First-principles data

elemental silicon, substitutional Mn atom (Mn_Si), charge +1, spin 1, about Td symmetry, nucleus: Mn with 4 Si at 2.48 to 2.49 Å, part of the defect and with the most spin / DFT-HSE06 (remark: transition-metal guests' couplings missed their lab check; may be spin-contaminated; the orbital term is left out, and may be large) / ⁵⁵Mn isotropic hyperfine coupling constant: -44.3 MHz / ⁵⁵Mn anisotropic hyperfine coupling b (A∥ = a + 2b): 0.00 MHz
beta-trisilicon tetranitride, Mn-on-Si substitution (Mn_Si), charge +1, spin 1, about Cs symmetry, nucleus: Mn with 4 N at 1.74 to 1.78 Å, part of the defect and with the most spin / DFT-HSE06 (remark: transition-metal guests' couplings missed their lab check; the orbital term is left out, and may be large) / ⁵⁵Mn isotropic hyperfine coupling constant: -84.3 MHz / ⁵⁵Mn anisotropic hyperfine coupling b (A∥ = a + 2b): -31.4 MHz